First-principles data

The etch step *PdF + *F → PdF2(g) (the Pd is an adatom, and takes F from the terrace) on Pd(111) bearing 3.8 terrace F per nm² (1.05 nm² cell) was studied in r2SCAN+rVV10 (remark: r2SCAN+rVV10's magnetism here may be an artefact; the saddle may be that of another motion), where its net Bader charge on the reacting F atom at the saddle point equals -0.65 e. Within PBEsol on HSE06 geometries, the F_O–C_O pair in ordered Hf0.5Zr0.5O2 [Pc, No. 7] (polar orthorhombic phase, Hf and Zr in alternate (001) planes, charge -2, spin 1/2, on the O site with 1 Hf and 2 Zr at a mean 2.11 Å and the O site with 2 Hf and 2 Zr at a mean 2.19 Å, about C1 symmetry, nucleus: Zr with 7 O at 2.08 to 2.22 Å, 3.31 Å from the atom with the most spin) (remark: hardly checked against measurements for such a metal; much of the isotropic part may be the PAW potential's error; the isotropic part is numerically unsure by about 3 MHz; the orbital term is left out, and may be large; the isotropic part lacks core polarization) is found to have a ⁹¹Zr isotropic hyperfine coupling constant of 22.5 MHz.